Computed values

Within LDA, the vanadium tungsten carbide V₅WC₃ (space group P3m1) is found to have a density of states within about 0.2 eV of the Fermi level of 0.530 states/eV per atom. Sb₃Ga₂As₅ (space group R3m) was studied in r²SCAN (remark: doubtful: it relaxed to a cell whose proportions differ from the given one's by over 8%), where its volume equals 31 Å³/atom. Within r²SCAN+rVV10, TlGaSSe (space group C2/m) is found to have a mean distance from the Tl site to its 4 nearest neighbours of 2.729 Å. Within r²SCAN, Sc₄In₂AsTe (space group Cmmm) is found to have an elastic Debye temperature of 208.8 K. intermetallic Zr₄AuGa (space group I422) was studied in MACE-MPA-0 (machine-learned potential), where its highest zone-centre vibration of the computed cell equals 158.0 cm⁻¹. the potassium thallium lead chloride KTlPb₂Cl₆ (space group R3) was studied in HSE06 (remark: without LO-TO splitting), where its highest zone-center phonon equals 231 cm-1. Within PBEsol, intermetallic Nb₅V (space group Cmmm) is found to have a volume of 17 Å³/atom. Mg₅Se₄Te (space group R3m) was studied in r²SCAN-L, where its computed band gap equals 2.1 eV. Within r²SCANh, In2Al3As3P2 (space group Imm2) (at 4 GPa) is found to have a computed smallest direct gap of 2.072 eV. CdHgSeTe (space group R3m) was studied in r²SCAN (remark: doubtful: it includes the strain energy of another functional's geometry), where its formation energy equals -0.4 eV/atom. Within HSEsol, intermetallic Sc₂MnFeAu₈ (space group I4/mmm) is found to have a volume of 17 Å³/atom. the vanadium zirconium nitride V₂ZrN (space group Cmmm) was studied in HISS, where its computed band gap equals 0.0 eV. Within SCAN+rVV10, Sr3STe2 (space group I4/mmm) is found to have a computed band gap of 2.1 eV. intermetallic BaPt₂Cd (space group R3̄m) was studied in HSE06, where its formation energy equals -0.7 eV/atom. Within PET-OMat-S (machine-learned potential), Cu₃AsSe₄ (space group P4̄3m) (under an applied pressure of 1.5 GPa) is found to have a volume of 22 Å³/atom. Within PBEsol, the magnesium mercury zinc selenide MgHgZn₂Se₄ (space group P4̄m2) is found to have a formation energy of -0.7 eV/atom. diniobium nitride (space group R3̄m) was studied in r²SCAN, where its resistivity times mean free path, ρλ (in the basal plane) equals 10.23 10⁻¹⁶ Ω m² and its resistivity times mean free path, ρλ (along c) equals 7.389 10⁻¹⁶ Ω m². Within r²SCAN, the bismuth aluminum gallium oxide Bi₂AlGaO₆ (space group Cm) is found to have a hole mass (harmonic mean over directions) of 0.792 m_e and a highest zone-centre vibration of the computed cell of 743.7 cm⁻¹. LaW2SiGeC (space group P4mm) was studied in HSE06, where its density of states within about 0.4 eV of the Fermi level equals 0.288 states/eV per atom, its highest zone-centre vibration of the computed cell equals 760.5 cm⁻¹ and its energy of mixing from LaW2Si2C and LaW2Ge2C in the P4/mmm structure equals -7.834 meV/atom. rubidium orthovanadate (space group I4̄2m) was studied in PET-MAD-S 1.6 (machine-learned potential), where its volume equals 23 Å³/atom. Within r²SCAN, intermetallic Mg₂RhAu₄ (space group I4/mmm) is found to have a volume of 18 Å³/atom. the magnesium cadmium zinc sulfide MgCdZn₃S₅ (space group R3m) (-1% axial strain in the [11̄00] direction) was studied in r²SCAN, where its energy relative to the unstrained cell equals 0.492 meV/atom and its uniaxial stress, positive in tension equals -0.737 GPa. Ag₂CdSiS₂Se₂ (space group Fmm2) was studied in PBEsol, where its volume equals 23 Å³/atom. intermetallic TiRhAl₂ (space group P6̄m2) was studied in r²SCAN, where its elastic constant C13 equals 108.4 GPa, its elastic constant C33 equals 267.2 GPa, its elastic constant C44 equals 103.3 GPa, its Poisson's ratio (Hill average) equals 0.264, its longitudinal speed of sound in a polycrystal equals 6.617 km/s and its transverse speed of sound in a polycrystal equals 3.746 km/s.